Computed values

crystal & symmetry & case & theory & magnetic moment [μB per atom] \\
\hline
trigonal V$_{2}$Sn$_{2}$S$_{3}$Se$_{5}$ & P3m1, no. 156 & alternating spin-up and spin-down (10$\bar{1}$0) planes & MGGAC & 0.0 \\